{"formula": "amorphous Si3N4 with 4.3 NH2 and 4.3 NH per nm²", "case": "etch step (*N)3Si(NH2) + HCl(g) → (*N)2SiCl(NH2) + *NH (HCl breaking the Si-N back bond), Si site with initial Si–N bond lengths of 1.73, 1.73, 1.79 and 1.79 Å, cell area 1.16 nm²", "xc": "rev-vdW-DF2//r2SCAN+rVV10", "remark": "r2SCAN+rVV10 missed its lab check on barriers; a higher saddle may lie on the way; its edge-sharing tetrahedra may be unusually reactive; one patch of a glass that a learned potential made; one site of one small amorphous model; the saddle covers only a later part of the step; the surface is metastable, as it has a lower form", "activation barrier relative to the adsorbed state [eV]": 1.60, "ETS − E_separated reactants [eV]": 0.34}